Calculated properties

r²SCAN+rVV10 run on Zn2P2Se6 in R-3 finished: magnetic moment = 0.00 μB per atom
r²SCAN, from the Fermi surface run on MnCu2P2 in P-4m2 finished: mean plasma frequency = 3.72 eV
PBEsol, Reuss's bound at 300 K run on Nb3B3C in Cmcm finished: Reuss bulk modulus at 300 K by PBEsol = 282.9 GPa
r²SCAN+U run on rock-salt ZnO in Fm-3m finished: density = 6.96 g/cm³; vs observed: density 6.91 g/cm³ (rock salt)